Simulation summary

wurtzite gallium mononitride (P6<sub>3</sub>mc), Ir<sub>Ga</sub> defect, charge +2, atom: Ir with 4 N at 1.93 to 1.98 Å, part of the defect / r2SCAN ΔSCF (remark: such values missed their lab check, which had only other elements; the frozen core may make Ir's shifts too large) / Ir 4f BE shift referenced to the Ir_i defect with charge +1 2.81 eV / initial-state contribution to the Ir 4f core-level shift relative to interstitial Ir in charge state +1 3.09 eV / core-hole screening contribution to the Ir 4f binding-energy shift with respect to the iridium interstitial with charge +1 -0.28 eV